* hydroxylated α-quartz SiO2(10-10) with 7.6 vicinal silanols nm⁻², etch step (*O)SiF3 + HF(g) → *OH + SiF4(g) (HF breaking the last Si-O back bond, with a neighbouring group of the surface as the proton's relay; once the site has reacted with 2 HF), simulation cell of 1.31 nm²: r2SCAN+rVV10 (remark: this method missed its lab check on barriers; a better way to the gas may need less; a higher saddle may lie on the way; other bonds change too; the saddle covers only a later part of the step) largest forward energy span between any two states of the reaction profile, including desorption 0.68 eV